Simulation summary

transition-state theory on optB88-vdW//r²SCAN+rVV10 (no better than guessing on published processes) gives the initial uptake of tetrakis(dimethylamido)titanium after the inhibitor acetylacetone (enol) (100 Pa; a layer with a one-molecule gap in each cell wherever it stays) on bare Ru(0001) versus amorphous Si3N4 with 4.3 NH2 and 4.3 NH per nm² (at 10 Pa precursor) (remark: r2SCAN+rVV10 missed its lab check on sticking probabilities; first steps on ideal surfaces, not a film's selectivity; one patch of a glass that a learned potential made; the slab has a lower form; this approach missed its lab check on selectivity; uptake on Ru(0001) may be too high) a log10 of the uptake selectivity for Ru(0001) over Si3N4 (ratio of rates) at 150 °C of 30.2, a log10 of the uptake selectivity for Ru(0001) over Si3N4 (ratio of rates) at 250 °C of 25.9 and a log10 of the uptake selectivity for Ru(0001) over Si3N4 (ratio of rates) at 350 °C of 21.9.